We ran DFT-LDA on a nanosheet of Mo1 S6 Sn1 W1 and found that its ionization energy is 5.95 eV.
We ran rev-vdW-DF2 on a nanosheet of S2 Se1 Te1 W2 (Cm) (2 layers) (remark: doubtful) and found that its ionization energy is 5.99 eV.
When a nanosheet of Ag1 P2 S6 V1 (P2/c) (2 layers) is calculated with r2SCAN+D3(BJ) (remark: not the ground state), the ionization energy is 5.97 eV.
We ran HSE06 hybrid DFT on Br1 Cl3 Cs2 Sn1 (100) (I4mm) (11.0 Å film) and found that its ionization energy is 5.23 eV.
We ran MS-PBEl on a neutral Pd-on-Se antisite defect (PdSe) in a sheet of palladium selenite (PdSeO₃) (40-atom cell) (remark: doubtful) and found that its ionization energy is 5.03 eV.
When a (110) slab of SZO (SrZrO₃) (C2/c) (11.1 Å film) is calculated with optB86b-vdW, the ionization energy is 4.90 eV.
When scheelite-type yttrium orthovanadate (101) (4.6 Å film) is calculated with AM05, the ionization energy is 6.65 eV.
When Cd4 Pb1 Te5 (100) (Imm2) (4.6 Å film) is calculated with vdW-DF3-opt2, the ionization energy is 5.61 eV.
When the (001) surface of NaScGe2O6 (C2/c) (10.7 Å film) is calculated with r2SCAN+D3(BJ)-ATM, the ionization energy is 6.19 eV.
When the (110) surface of Tl2Cu2SnSe4 (Fmm2) (16.0 Å film) is calculated with HSE06 hybrid DFT, the ionization energy is 5.83 eV.
When an As-for-Se substitution (AsSe) (site 1 of 2) in a sheet of I2 Se2 Zr1 (1 in 12) is calculated with DFT (PBEsol), the ionization energy is 5.24 eV.
We ran r2SCAN meta-GGA on the (100) surface of In3Se2 (Fdd2) (12.1 Å film) and found that its ionization energy is 4.64 eV.
When Al1 As3 B1 Ga1 (100) (Imm2) (7.5 Å film) is calculated with r2SCAN meta-GGA, the ionization energy is 4.91 eV.
We ran DFT (PBEsol) on the (100) surface of BaAlSiF (P4/nmm) (8.4 Å film) and found that its ionization energy is 3.43 eV.
When Se4 Sn1 Tl2 Zn1 (100) (I4̄2m) (12.0 Å film) is calculated with r2SCAN meta-GGA, the ionization energy is 5.95 eV.
When As2 Sn2 Sr1 (112̄0) (R3̄m) (8.4 Å film) is calculated with HSE06 hybrid DFT, the ionization energy is 4.05 eV.